Calculated properties

Calculations on the As–Be complex (AsC–BeC) in diamond (carbon) (charge 0, spin 1/2, about C3v symmetry, nucleus: C with 3 C at 1.51 to 1.54 Å and 1 Be at 1.62 Å, 2.49 Å from the atom with the most spin, mean of 3 alike) with DFT-HSE06 yield an isotropic ¹³C hyperfine coupling a of 33.8 MHz, an axial ¹³C hyperfine coupling b (A∥ = a + 2b) of 13.2 MHz, a net spin on the atom (in its Voronoi cell) of 0.103 electrons, a net s spin on the atom (in its PAW sphere) of 0.007 electrons and a net p spin on the atom (in its PAW sphere) of 0.070 electrons.